First-principles data

* NiAs-type MnSb in P63/mmc: r²SCAN largest atomic moment 3.88 μB, magnetisation 1.00 T, size of the spin polarisation at Fermi level 4 %, lead of parallel spins over the best other order 80 meV per magnetic atom; vs experimental value: ordered moment = 3.3 μB (powder, for Mn, 293 K, form factor extrapolated to H = 0, neutron diffraction), saturation magnetisation = 0.892 T (298 K)
* tetragonal Ag(BF4)F in P4/n: r²SCAN largest atomic moment 0.39 μB, magnetisation 0.00 T, lead of parallel spins over the best other order -34 meV per magnetic atom
* Cs3FeO4 in P212121: r2SCAN+U (remark: the magnetic order is undecided) largest atomic moment 2.35 μB, magnetisation 0.20 T, lead of parallel spins over the best other order 0.0 meV per magnetic atom
* tetragonal UMg2Au2 in I4/mmm: GGA-PBE largest atomic moment 2.60 μB, magnetisation 0.00 T, size of the spin polarisation at Fermi level 0.0 %, lead of parallel spins over the best other order -10 meV per magnetic atom